Simulation summary

1. Li2MnTeO6 (space group C2, monoclinic): HSE06 volume 10.7 Å³ per atom
2. Ag2ZnSnS4 (space group I-42m, tetragonal), Br substituting for S (Br_{S}), site fraction 1/16: r²SCAN (remark: doubtful) net spin moment of the cell 0.111 μB, largest spin moment on one atom 0.022 μB
3. PtPdZn4, film, in (100) orientation,, roughly 8 angstroms thick, using the ordered phase's crystallographic axes: HSE06 computed band gap 0.00 eV
4. Mo3VSe8 (space group Pmm2, orthorhombic), neutral Mo vacancy (Vac_{Mo}) (site 3 of 3), 24-atom host supercell, chemical potentials taken from the elemental phases: HSE06 (remark: doubtful: it includes the strain energy of another functional's geometry) formation energy 6.22 eV
5. ordered Cd0.5Hg0.5Se0.5Te0.5 (space group P-4m2, tetragonal): HISS computed widest gap near the Fermi level 0.834 eV, computed gap between filled and empty levels 0.834 eV
6. Ba5V5O14 (space group P-3m1, trigonal): BEEF-vdW (remark: doubtful) formation energy -2.77 eV per atom
7. IrAu8 (110) surface (space group I4/mmm, tetragonal), 18.2 Å thin film: LDA density of states within about 0.2 eV of the Fermi level 0.573 states/eV per atom
8. K2NaZnF6, film, in (110) orientation,, thickness: approx. 9 Å: HSE03 density of states within about 0.2 eV of the Fermi level 0.657 states/eV per atom